Calculated properties

PBEsol run on GaCu2Ni3 (Cmmm, no. 65) finished: formation energy = -0.18 eV/atom